Crystal & Case & Method & Remark & Result \\
\hline
Zn(iPr)2 adsorbed on α-cristobalite SiO2(101) with 4.9 single silanols per nm² & non-dissociative adsorption, θ = 0.61 nm⁻² & r2SCAN+rVV10 & - & deformation energy of the surface 0.06 eV; deformation energy of the adsorbate 0.01 eV; interaction energy of the deformed adsorbate and surface -0.82 eV; nonlocal dispersion term of the adsorption energy -0.45 eV \\
MgCp2 adsorbed on Si(100)-(2×1), with one NH2 and one H on each dimer, and every NH2 on the same side of the row & non-dissociative adsorption, θ = 0.85 nm⁻² & r2SCAN+rVV10 & partly dissociated, with a bond stretched by over 18% & deformation energy of the surface 0.35 eV; deformation energy of the adsorbate 1.53 eV; interaction energy of the deformed adsorbate and surface -2.78 eV; nonlocal dispersion term of the adsorption energy -0.48 eV \\
SiH(NMe2)3 adsorbed on bare monoclinic HfO2(-111) & coverage 0.76 per nm², intact & r2SCAN+rVV10 & - & deformation energy of the surface 0.70 eV; deformation energy of the adsorbate 2.61 eV; interaction energy of the deformed adsorbate and surface -5.35 eV; nonlocal dispersion term of the adsorption energy -0.91 eV \\
HCl adsorbed on fluorinated anatase TiO2(001), with 4.7 terminal F per nm² & non-dissociative adsorption, θ = 0.78 nm⁻² & r2SCAN+rVV10 & the real surface's reconstruction is left out & deformation energy of the surface 0.65 eV; deformation energy of the adsorbate 0.05 eV; interaction energy of the deformed adsorbate and surface -1.17 eV; nonlocal dispersion term of the adsorption energy -0.20 eV; zero-point energy change on adsorption 0.06 eV; highest harmonic wavenumber of the adsorbate 2263 cm-1 \\
AlMe2(OiPr) adsorbed on hydroxylated α-Al2O3(0001), with 15.3 bridging OH per nm² & non-dissociative adsorption, θ = 0.73 nm⁻² & r2SCAN+rVV10 & - & deformation energy of the surface 0.52 eV; deformation energy of the adsorbate 0.94 eV; interaction energy of the deformed adsorbate and surface -3.71 eV; nonlocal dispersion term of the adsorption energy -0.53 eV \\
acetone adsorbed on Ru(0001), with a full layer of H in fcc hollows & non-dissociative adsorption, θ = 0.99 nm⁻² & r2SCAN+rVV10 & at best metastable, as a reacted form is lower in r2SCAN+rVV10 & deformation energy of the surface 0.00 eV; deformation energy of the adsorbate 0.00 eV; interaction energy of the deformed adsorbate and surface -0.41 eV; nonlocal dispersion term of the adsorption energy -0.29 eV \\
SiF2 on an otherwise clean Mo(110) surface & non-dissociative adsorption, θ = 0.89 nm⁻² & r2SCAN+rVV10 & - & deformation energy of the surface 0.07 eV; deformation energy of the adsorbate 0.08 eV; interaction energy of the deformed adsorbate and surface -3.04 eV; nonlocal dispersion term of the adsorption energy -0.25 eV; zero-point energy change on adsorption 0.04 eV; highest harmonic wavenumber of the adsorbate 882 cm-1 \\
atomic N adsorbed on TiN(111), with a full layer of O in the places of the next N, and H on one O in three & surface coverage 1.08 /nm² & r2SCAN+rVV10 & an idealized termination; a bond of the surface opens & deformation energy of the surface 3.24 eV; interaction energy of the deformed adsorbate and surface -8.53 eV; nonlocal dispersion term of the adsorption energy 0.05 eV; zero-point energy change on adsorption 0.10 eV; highest harmonic wavenumber of the adsorbate 745 cm-1 \\